| crystal | symmetry | system | functional | result |
|---|---|---|---|---|
| In4NAs3 | R3m | -0.8% biaxial strain in the (0001) plane | DFT-r2SCAN | cell length a 4.095 angstrom; c 40.95 angstrom; ρ 5.847 g/cm³; average nearest-neighbor distance 2.455 angstrom; shortest As nearest-neighbour distance 2.573 angstrom; longest As bond length in the first coordination shell 2.642 angstrom |
| As₂BaGeO₈ | C2/m | (001) biaxial strain, ε = -1% | GW (G0W0@r²SCAN) | computed bandgap energy 6.14 eV |